Computed values

low-density a-InGaZnO4 (ρ = 4.75 g/cm³), Ga atom (neighbours O at 1.82, 1.83 and 1.85 Å; H at 1.62 Å; nearest metal Zn at 3.16 Å; 1.62 Å from the defect) at an O vacancy holding one H (charge -1; as H on metal; the missing O was bonded to 2 In and 1 Ga; nearest metals Ga at 1.7 Å, In at 1.9 Å, Ga at 3.3 Å, Zn at 3.6 Å and In at 3.7 Å) by r2SCAN ΔSCF (remark: not checked against measurements; a learned potential made the glass; it may ionize in a larger cell; metals trap two of the electrons, and in HSE06 such forms are almost never as stable as charge +1; without the cell's charged background, about 0.2 eV higher per unit of positive charge) => ΔE_B(Ga 2p) with respect to the pristine-film Ga average -0.32 eV